Compound & Space group & Case & Theory & Remark & Frequency below which phonons contribute 50% of κL [THz] & Phonon mean free path (MFP) at which cumulative κ reaches 50% of the total [nm] \\
\hline
zinc-blende InP & F-43m, no. 216 & As substituting for In, charge state 0, defect concentration 1×10²⁰ cm⁻³, T = 300 K, within the RTA & r2SCAN + T-matrix and Boltzmann transport & this method missed its lab check & 1.3 & 120 \\
3C-SiC & F-43m & Mo on Si's site, neutral, 2 unpaired electrons, 1e20 defects/cm³, 300 K, relaxation-time approximation & PBEsol (partly with r2SCAN force constants) + T-matrix and Boltzmann transport & the same calculation in r2SCAN missed its lab check; leaves out scattering by the defect's spin or reorientation; may not be converged in the phonon mesh; from a small supercell, whose images affect the defect strongly & 2.9 & 370 \\
zinc-blende AlP & F-43m & Sb on Al's site, charge +2, no free-carrier scattering, 1e20 defects/cm³, 300 K, relaxation-time approximation & PBEsol (partly with r2SCAN force constants) + T-matrix and Boltzmann transport & the same calculation in r2SCAN missed its lab check on dopants that give free carriers; the defect's scattering is probably a little low & 2.7 & 75 \\
zinc-blende BP & F-43m & F on P's site, charge +1, 1 unpaired electron, F relaxed off the site, no free-carrier scattering, 1e20 defects/cm³, 300 K, relaxation-time approximation & r2SCAN + T-matrix and Boltzmann transport & this method missed its lab check on dopants that give free carriers; leaves out scattering by the defect's spin or reorientation & 2.9 & 580 \\
wurtzite GaN & P63mc & interstitial Mg, charge +2, no free-carrier scattering, 1e20 defects/cm³, 300 K, relaxation-time approximation & PBEsol (partly with r2SCAN force constants) + T-matrix and Boltzmann transport & the same calculation in r2SCAN missed its lab check on dopants that give free carriers; the defect's scattering is probably a little low & 2.0 & 1200 \\
ZnInGaO4 & R3m & Zr on Ga's site, ordered model, charge +1, no free-carrier scattering, 1e20 defects/cm³, 300 K, relaxation-time approximation & PBEsol (partly with r2SCAN force constants) + T-matrix and Boltzmann transport & the same calculation in r2SCAN missed its lab check on dopants that give free carriers; the defect's scattering is probably a little low; the real, disordered material conducts heat much less well & 1.6 & 210 \\
C & Fd-3m, no. 227 & In substitutional, charge state +1, 2 unpaired electrons, free-carrier scattering neglected, defect concentration 1 × 10²⁰ cm⁻³, T = 300 K, RTA & HSE06 (partly with r2SCAN force constants) + T-matrix and Boltzmann transport & the same calculation in r2SCAN missed its lab check on dopants that give free carriers; leaves out scattering by the defect's spin or reorientation; rough, as its spin state depends on the k-points & 11 & 110 \\
beta-Ga2O3 & C2/m & Y on Ga's site, octahedral Ga site, neutral, 1e20 defects/cm³, 300 K, relaxation-time approximation & r2SCAN + T-matrix and Boltzmann transport & this method missed its lab check & 2.1 & 69 \\
MgO & Fm-3m & As on O's site, neutral, 1 unpaired electron, 1e20 defects/cm³, 300 K, relaxation-time approximation & PBEsol (partly with r2SCAN force constants) + T-matrix and Boltzmann transport & the same calculation in r2SCAN missed its lab check; leaves out scattering by the defect's spin or reorientation; sensitive to a small gap between the defect's levels & 6.0 & 21 \\
BN & F-43m, no. 216 & nitrogen vacancies, +3 charge state, 1 × 10²⁰ defects per cm³, at 300 K within the relaxation time approximation, excluding scattering by free carriers & PBEsol (partly with r2SCAN force constants) + T-matrix and Boltzmann transport & the same calculation in r2SCAN missed its lab check on dopants that give free carriers; the defect's scattering is probably a little low; a lower structure may have been missed; this charge state may not be the stable one & 6.0 & 440 \\
α-Al2O3 & R-3c & Re on Al's site, charge +1, 3 unpaired electrons, no free-carrier scattering, 1e20 defects/cm³, 300 K, relaxation-time approximation & r2SCAN + T-matrix and Boltzmann transport & this method missed its lab check on dopants that give free carriers; the defect's scattering is probably a little low; leaves out scattering by the defect's spin or reorientation; may not be converged in the phonon mesh & 5.3 & 28 \\
bromellite (BeO) & - & Si substituting for Be, charge state 0, defect concentration 1×10²⁰ cm⁻³, T = 300 K, within the RTA & PBEsol (partly with r2SCAN force constants) + T-matrix and Boltzmann transport & the same calculation in r2SCAN missed its lab check; rough, as a distortion around the defect is nearly unstable & 10 & 29 \\
2H-AlN & - & Ru substituting for Al, +1 charge state, 1 × 10²⁰ defects per cm³, at 300 K within the relaxation time approximation, excluding scattering by free carriers & PBEsol (partly with r2SCAN force constants) + T-matrix and Boltzmann transport & the same calculation in r2SCAN missed its lab check on dopants that give free carriers; the defect's scattering is probably a little low; from a small supercell, whose images affect the defect strongly & 5.9 & 65 \\
diamond cubic Si & Fd-3m & interstitial Zn, charge +1, 1 unpaired electron, no free-carrier scattering, 1e20 defects/cm³, 300 K, relaxation-time approximation & r2SCAN + T-matrix and Boltzmann transport & this method missed its lab check on dopants that give free carriers; leaves out scattering by the defect's spin or reorientation & 1.5 & 1300 \\
cubic BAs & - & N substituting for As, -1 charge state, 1 unpaired spin, N displaced from the lattice site, 1×10²⁰ defects per cm³, at 300 K, within the relaxation time approximation, without phonon-carrier scattering & PBEsol (partly with r2SCAN force constants) + T-matrix and Boltzmann transport & the same calculation in r2SCAN missed its lab check on dopants that give free carriers; leaves out scattering by the defect's spin or reorientation; from a small supercell, whose images affect the defect strongly & 2.6 & 360 \\
zinc-blende GaAs & F-43m & Sc on Ga's site, neutral, 1e20 defects/cm³, 300 K, relaxation-time approximation & r2SCAN + T-matrix and Boltzmann transport & this method missed its lab check & 1.7 & 110 \\
alpha-Ge & - & Mg interstitial, +2 charge state, 1 × 10²⁰ defects per cm³, at 300 K within the relaxation time approximation, excluding scattering by free carriers & HSE06 (partly with r2SCAN force constants) + T-matrix and Boltzmann transport & the same calculation in r2SCAN missed its lab check on dopants that give free carriers & 1.2 & 780 \\
zinc-blende GaP & F-43m & Ti on Ga's site, charge +1, no free-carrier scattering, 1e20 defects/cm³, 300 K, relaxation-time approximation & HSE06 (partly with r2SCAN force constants) + T-matrix and Boltzmann transport & the same calculation in r2SCAN missed its lab check on dopants that give free carriers; the defect's scattering is probably a little low; from a small supercell, whose images affect the defect strongly & 1.7 & 470 \\